TASK run on O vacancy with added N near the amorphous HfO2/amorphous SiO2 interface (model 2), 0.3 Å from interface 1 on the amorphous HfO2 side (remark: one site in one model; a metastable level in HSE06; the passivant doesn't stay bonded at the defect; a nearby site is lower; a lower state of another sort isn't counted; includes a wider rearrangement of the stack; its depth differs with its charge; the same calculation in HSE06 missed its lab check) finished: transition level above valence band of amorphous HfO2 (+4/+3) = 1.55 eV